DFT results

DFT-HSE06 predicts that cubic intermetallic Hf3Pb (space group Pm-3n, #223) (remark: doubtful: it includes the strain energy of another functional's geometry) has a formation enthalpy of -0.03 eV/atom.
r²SCAN+D3(BJ) predicts that monoclinic ordered In0.25Al0.5Ga0.25Sb0.75As0.25 (space group Pm, #6) (remark: doubtful: it includes the strain energy of another functional's geometry) has a formation enthalpy of -0.22 eV/atom.